Calculated properties

monoclinic SrBa5S5O (space group #8); SCAN+rVV10 (remark: doubtful: it includes the strain energy of another functional's geometry); alloy formation enthalpy from the C2/m parent compounds Ba5SrO6 and Ba5SrS6: 64.95 meV atom⁻¹
monoclinic SrBa5S4O2 (space group #12); r2SCAN+D3(BJ)-ATM (remark: doubtful: the cell and its end members may not have kept one structure); alloy formation enthalpy from the C2/m parent compounds Ba5SrO6 and Ba5SrS6: 98.36 meV atom⁻¹